At the r2SCAN level, Sb₃PoO₉ (Cmcm) shows an enthalpy of formation of -1.3 eV atom⁻¹.